Calculated properties

## disordered RuO2 layer on Ru(0001), with 3.8 OH per nm² (a model of ruthenium's native oxide) versus amorphous SiO2 with 4.1 OH per nm², initial uptake of MoCl5 after the inhibitor bis(dimethylamino)dimethylsilane (100 Pa; a layer with a one-molecule gap in each cell wherever it stays), precursor at 10 Pa
transition-state theory on optB88-vdW//r²SCAN+rVV10 (no better than guessing on published processes) results
remark: r2SCAN+rVV10 missed its lab check on sticking probabilities; first steps on ideal surfaces, not a film's selectivity; one patch of a glass that a learned potential made; the slab has a lower form; this approach missed its lab check on selectivity; uptake on oxidised Ru is rough
log10 of the uptake rate on oxidised Ru over that on SiO2 (250 °C): 4.1